First-principles data

Within optB86b-vdW, substitutional N on the B site (NB) in B2Mn (P6/mmm) (1-in-16 replacement) is found to have a density of states within about 0.4 eV of the Fermi energy of 0.383 states/eV per atom, a total spin moment per cell of 0.001 μB and a largest atomic spin magnetic moment of 2.134 μB.

Within OFR2, NO4Sc6 (C2) is found to have a density of states within about 0.4 eV of the Fermi energy of 0.396 states/eV per atom and a ΔE_mix vs. C2/m Sc6N5 and C2/m Sc6O5 of -42.17 meV/atom.

Substitutional Nb on the Ti site (NbTi) in IrTiZn2 (F-43m) (1-in-8 replacement) was studied in r2SCAN+SOC, where its density of states within about 0.4 eV of the Fermi energy equals 0.604 states/eV per atom.

Within MS0, substitutional Bi on the Sn site (BiSn) in ζ-Cu10Sn3 (P63/m) (1-in-6 replacement) is found to have a density of states within about 0.4 eV of the Fermi energy of 0.244 states/eV per atom.

A neutral Ru vacancy defect (VRu) (site 1 of 2) in Al6CuNi3Ru2 (P4mm) (calculated in a cell of 48 atoms) was studied in HSE06, where its density of states within about 0.4 eV of the Fermi energy equals 0.253 states/eV per atom.

Within r2SCAN, a neutral Ca vacancy defect (VCa) (12-fold site) in Ag2Al9Ca3 (C2/m) (calculated in a cell of 28 atoms) is found to have a density of states within about 0.4 eV of the Fermi energy of 0.270 states/eV per atom.

Within r2SCAN+SOC, Ge substituting for Sn (site 4 of 4) in SrMg2Sn4 (P-1) (1 in 16) is found to have a density of states within about 0.4 eV of the Fermi energy of 0.362 states/eV per atom.

Substitutional P on the As site (PAs) (site 3 of 3) in As4Ca2NbNi3 (C222) (1-in-12 replacement) was studied in r2SCAN+SOC, where its density of states within about 0.4 eV of the Fermi energy equals 0.463 states/eV per atom.

Substitutional Au on the Pt site (AuPt) in Al3PtTaTi (Amm2) (1-in-6 replacement) was studied in LDA, where its density of states within about 0.4 eV of the Fermi energy equals 0.476 states/eV per atom.

Substitutional Ru on the Ir site (RuIr) in AlCa2GaIr2 (C2/c) (1-in-8 replacement) was studied in HSE06, where its density of states within about 0.4 eV of the Fermi energy equals 0.355 states/eV per atom.

Within BEEF-vdW, Ni6AuZn5 (P2/m) is found to have a density of states within about 0.4 eV of the Fermi energy of 0.435 states/eV per atom.

Within MS-B86bl, substitutional W on the vanadium site (W_V) in GaNi2V (I4/mmm) (1-in-8 replacement) is found to have a density of states within about 0.4 eV of the Fermi energy of 0.814 states/eV per atom.